First-principles data

[PBEsol (partly with r²SCAN force constants) + T-matrix and Boltzmann transport] ZB InAs, Sb_In, N_defect = 1e20 cm^-3, charge state +2, free-carrier scattering omitted (remark: the same calculation in r2SCAN missed its lab check on dopants that give free carriers; the defect's scattering is probably a little low; the host's gap nearly or wholly closes in this functional): κ_lat at 300 K with the defect modeled as a pure force-constant perturbation = 16.4 W/m-K
[HSE06 (partly with r²SCAN force constants) + T-matrix and Boltzmann transport] zinc-blende BAs, Zr_B, 1E20 defects/cm3 of charge +1, Zr relaxes away from the ideal site, phonon scattering by carriers not included (remark: the same calculation in r2SCAN missed its lab check on dopants that give free carriers; from a small supercell, whose images affect the defect strongly): phonon thermal conductivity degradation (T = 300 K) = 94 %, defect contribution to the thermal resistivity at 300 K = 9.0 m K/kW
[RPBE//r²SCAN+rVV10] (001) SnF₄, ligand transfer F* + BCl3 → Cl* + BFCl2, which hands Cl to a top Sn atom (originally bonded to 6 F), periodic surface cell, 1.65 nm² in area (remark: r2SCAN+rVV10 missed its lab check on barriers): reaction barrier with respect to the adsorbed reactant = 0.94 eV, energy of the TS referenced to the separated reactants = 1.26 eV, reverse barrier from the adsorbed products = 1.75 eV, overall barrier including desorption (largest rise from any state to a later one) = 1.26 eV
[PBEsol + Boltzmann transport with a constant mean free path] tetragonal LaMgSi₂ in #141, r2SCAN-optimized geometry (remark: the same calculation in r2SCAN missed its lab check; so anisotropic that a polycrystal's value can lie far from the mean): low-field ordinary Hall constant at 295 K for a field applied along the a direction (positive if hole-like) = -2.20 ×10⁻¹⁰ m³/C, ordinary weak-field Hall coefficient at 295 K with the field along the c axis (negative for electron-like carriers) = -4.66 ×10⁻¹⁰ m³/C, orientation-averaged normal Hall coefficient at 295 K (low field, negative for n-type conduction) = -3.02 ×10⁻¹⁰ m³/C
[DFT-r2SCAN] heavily scandium-doped InAs (F-43m, 1.1×10²¹ dopant atoms/cm³ on 6.25% of the indium sites), neutral dopant repeated periodically, cell clamped at the dopant-free r2SCAN+rVV10 lattice, SO coupling ignored (remark: not checked against measurements): free carriers per dopant in the host bands = 0.00
[PBE0-D3(BJ)] the gas-phase reaction InMe2(OAc) → InMe2 + OAc: In-O internuclear distance to the outgoing ligand in the undissociated reactant = 2.242 Å, Wiberg-Mayer bond order to the leaving group (total) = 0.69, Bader charge of the leaving ligand in the reactant = -0.73 e, non-ZPE-corrected dissociation energy to fragments in their unrelaxed geometries = 467 kJ/mol
[transition-state theory on rev-vdW-DF2//r²SCAN+rVV10] hydroxylated (101) surface of α-cristobalite SiO₂, 4.9 OH nm⁻², all single silanols, reaction O-H* + HfI4 → O-HfI3* + HI (first ligand exchange), slab model with a 1.63 nm² lateral cell (remark: r2SCAN+rVV10 missed its lab check on barriers; a lower path may exist; the products lie above the transition state): log10 of the rate constant in s⁻¹ from the adsorbed state at 400 °C = 9.5
[ωB97M-V//r²SCAN+rVV10] AlF₃ in the amorphous phase, ligand transfer F* + AlCl(CH3)2 → Cl* + AlF(CH3)2, which hands Cl to a top Al atom (originally bonded to 5 F), periodic surface cell, 1.39 nm² in area (remark: not checked against measurements; one site of one small amorphous model): adsorption energy of the unreacted molecule (negative = exothermic) = -2.06 eV, reaction energy from the separated reactants to the separated products = 0.08 eV, ΔE_rxn (separated reactants → adsorbed products, before desorption) = -1.22 eV, E_des of the gaseous product = 1.30 eV
[scalar-relativistic ωB97M-V] neutral Li atom interacting with a neutral Pd atom in vacuum, ΔE = E_pair − ΣE_atom, lowest electronic state identified (remark: not checked against measurements): pair potential V(r) at r = 1.4 Å = 2.980 eV, pair potential V(r) at r = 1.5 Å = 1.515 eV, pair potential V(r) at r = 1.6 Å = 0.523 eV, pair potential V(r) at r = 1.8 Å = -0.615 eV
[RPBE//rev-vdW-DF2] reaction TaCp(CO)4(g) + 3/2 [AlCl3]2(g) + 5 H2(g) → Al3Ta(s) + CpH(g) + 4 CO(g) + 9 HCl(g) (remark: this method missed its lab check, putting depositions too far uphill): E_elec(products) − E_elec(reactants) = 12.17 eV, ΔG at 200 °C with each gas at 1 bar = 7.38 eV, ΔG at 300 °C with each gas at 1 bar = 6.43 eV, ΔG at 400 °C with each gas at 1 bar = 5.49 eV
[TASK] interstitial O near the a-SiO₂/a-InGaZnO₄ interface, site 6.2 Å into a-InGaZnO₄ as measured from interface 2, bonding partners 1 In + 1 O + 1 Zn and 2 Ga + 1 In + 1 Zn in charge states +2 and -2, respectively (remark: one site in one model; a metastable level in HSE06; the defect moves or rebonds away from this site; the same calculation in HSE06 missed its lab check): thermodynamic charge-state transition energy (0/-1) measured from the valence band top of amorphous InGaZnO₄ = 1.10 eV
[B2GP-PLYP-D3(BJ)//ωB97X-D3(BJ)] gaseous ZnMe(dmae), name: (2-dimethylaminoethoxo)(methyl)zinc (remark: not checked against measurements): vertical IP = 8.81 eV, adiabatic IE with rearrangement upon ionization = 7.67 eV
[rev-vdW-DF2//r²SCAN+rVV10] InN(112̄0) clean surface, reaction Be (adatom) + In (top layer) → Be (top layer) + In (adatom) (an adatom's exchange into the top layer), slab model with a 1.40 nm² lateral cell (remark: not checked against measurements): energy change of the reaction = -2.01 eV, reaction energy to the product, at the best site found = -2.30 eV
[B2GP-PLYP-D3(BJ)//ωB97X-D3(BJ)] gaseous RhOI2⁺, triplet, rearranged, cation of: diiodooxorhodium (remark: the singlet is spin-contaminated, so the true gap is probably about twice this): electronic energy of the singlet state with respect to the triplet state = 0.11 eV
[r²SCAN with spin–orbit coupling + Boltzmann transport with a constant mean free path] hexagonal TaZn₂ in #194, r2SCAN-optimized geometry (remark: not checked against measurements): transverse orbital magnetoresistance Δρ/ρ at Bλ = 100 T nm (averaged over three axes) = 1.6 %, transverse orbital magnetoresistance Δρ/ρ at Bλ = 1000 T nm (averaged over three axes) = 52 %, ordinary (orbital) longitudinal magnetoresistance averaged over three axes at a field–mean-free-path product of 100 T nm = 0.51 %, ordinary (orbital) longitudinal magnetoresistance averaged over three axes at a field–mean-free-path product of 1000 T nm = 12 %
[r²SCAN-D4//ωB97X-D3(BJ)] the gas-phase ion-pair formation e⁻ + styrene → C8H7⁺ (SMILES [CH]=Cc1ccccc1) (rearranged) + H⁻ + e⁻ (remark: not checked against measurements): thermodynamic threshold energy at 0 K = 10.21 eV